Computed values

Pb3CdTe2S2 (Pmmm, orthorhombic) / r²SCAN / average distance between Te and its 6 nearest neighbours: 3.092 Å
ordered Sc0.5In0.125Al0.375N (R3m, rhombohedral) / HSE06 / calculated bandgap energy: 1.40 eV